Calculated properties

According to DFT-PBEsol, RbFeS2 [C2/c] has a mean atomic volume of 24.8 Å^3/atom.
According to B3LYP, MgCdSe2 [R3m] (-3.6% uniaxial strain along [0001]) has a calculated lowest direct bandgap of 2.594 eV.
According to DFT-HSE06, Al2LiY3 [P4/mmm, no. 123] has a C44 of 50.61 GPa, a Poisson's ratio from the Hill-averaged bulk and shear moduli of 0.203, a longitudinal sound velocity v_l (polycrystalline) of 5.064 km s⁻¹, a shear sound speed (polycrystalline) of 3.092 km s⁻¹ and an elastic Debye temperature θ_D of 351.5 K.
According to DFT-r2SCAN, Mg3SSe2 [Immm, no. 71] (-2% (001) biaxial strain) has a calculated band gap of 2.43 eV.
According to rVV10, Cl2GaI [P-1, no. 2] (at 0.5 gigapascals) has a mean atomic volume of 30.1 Å^3/atom.
At the DFT-HSE06 level, SrCaHgGe [I-4m2] shows a calculated band gap of 0.31 eV.
According to DFT-PBEsol, Cd2SeTe2Zn [I-4m2, no. 119] (remark: doubtful) has an average ε_∞ of 8.934 and a directionally averaged long-wavelength refractive index of 2.989.
At the DFT-PBEsol level, AuGa3Ni4 [P4/mmm, no. 123] shows a mean atomic volume of 12.3 Å^3/atom.
At the MACE-MPA-0 (machine-learned potential) level, BaCl2O4Sb2Sr [Amm2, no. 38] shows an enthalpy of formation of -2.25 eV/atom.
At the SevenNet-0 (machine-learned potential) level, Au3KS2 [P-3m1, no. 164] shows a mean atomic volume of 29.6 Å^3/atom.
According to MGGAC, manganous sulfide (MnS) [I-4m2, no. 119] has a net magnetic moment μ of 0.00 μB per atom.
According to HISS, NiAs-type titanium(II) selenide (remark: doubtful: the run may have ended in a false, metastable or unconverged electronic or spin state) has a N(E) within ~0.2 eV of E_F of 0.340 states/eV per atom and a ⟨v_F⟩ of 2.973 10⁵ m/s.